Zn5Ga3 (space group I-4m2, tetragonal) / r²SCAN / Bader partial charge averaged over Zn sites 0.05 e / Bader partial charge averaged over Ga sites -0.09 e
O1-CoO2 / r²SCAN+U+rVV10 / Bader partial charge averaged over Co sites 1.68 e / Bader partial charge averaged over O sites -0.84 e
TiFe6Ga (space group Cmmm) / r²SCAN / Bader partial charge averaged over Ti sites 1.20 e / Bader partial charge averaged over Fe sites -0.17 e / Bader partial charge averaged over Ga sites -0.20 e
Sr3Pd4Sn2As2 (space group P-3m1, trigonal) / r²SCAN / Bader partial charge averaged over Sr sites 1.43 e / Bader partial charge averaged over Pd sites -0.79 e / Bader partial charge averaged over Sn sites 0.38 e / Bader partial charge averaged over As sites -0.94 e
Ra2ZnSb2 (space group Ibam, orthorhombic) / r²SCAN+rVV10 / Bader partial charge averaged over Ra sites 1.33 e / Bader partial charge averaged over Zn sites 0.18 e / Bader partial charge averaged over Sb sites -1.42 e
RbCr5S8 (space group C2/m, monoclinic) / r²SCAN / Bader partial charge averaged over Rb sites 0.85 e / Bader partial charge averaged over Cr sites 1.40 e / Bader partial charge averaged over S sites -0.98 e
La3CrS6 (space group Pnnm, orthorhombic) / r²SCAN / Bader partial charge averaged over La sites 1.91 e / Bader partial charge averaged over Cr sites 1.42 e / Bader partial charge averaged over S sites -1.19 e
C20H8Br2O2 (space group P2_1/c, monoclinic) / r²SCAN+rVV10 / Bader partial charge averaged over C sites 0.09 e / Bader partial charge averaged over H sites 0.10 e / Bader partial charge averaged over O sites -1.17 e / Bader partial charge averaged over Br sites -0.08 e
Rb2SrCeBr8 (space group P2/m) / r²SCAN+rVV10 / Bader partial charge averaged over Rb sites 0.86 e / Bader partial charge averaged over Sr sites 1.60 e / Bader partial charge averaged over Ce sites 2.06 e / Bader partial charge averaged over Br sites -0.67 e
Ag6AuIn2 (space group C2/m) / r²SCAN / Bader partial charge averaged over Ag sites -0.08 e / Bader partial charge averaged over Au sites -0.62 e / Bader partial charge averaged over In sites 0.54 e
CeIrGe3 (space group I4mm, tetragonal) / r²SCAN / Bader partial charge averaged over Ce sites 1.58 e / Bader partial charge averaged over Ir sites -1.27 e / Bader partial charge averaged over Ge sites -0.10 e
MnAu2Cl8 (space group C2/c, monoclinic) / r²SCAN+U+rVV10 / Bader partial charge averaged over Mn sites 1.45 e / Bader partial charge averaged over Au sites 0.85 e / Bader partial charge averaged over Cl sites -0.39 e
La3RhSn (space group Pnma, orthorhombic) / r²SCAN / Bader partial charge averaged over La sites 1.22 e / Bader partial charge averaged over Rh sites -1.84 e / Bader partial charge averaged over Sn sites -1.83 e
SrRhV2O8 (space group P-3m1, trigonal) / r²SCAN / Bader partial charge averaged over Sr sites 1.71 e / Bader partial charge averaged over Rh sites 1.82 e / Bader partial charge averaged over V sites 2.25 e / Bader partial charge averaged over O sites -1.01 e
C10H7N3 (space group P-1) / r²SCAN+rVV10 / Bader partial charge averaged over C sites 0.32 e / Bader partial charge averaged over H sites 0.08 e / Bader partial charge averaged over N sites -1.25 e
Sc6Cu2Ag (space group Immm) / r²SCAN / Bader partial charge averaged over Sc sites 1.11 e / Bader partial charge averaged over Cu sites -2.01 e / Bader partial charge averaged over Ag sites -2.65 e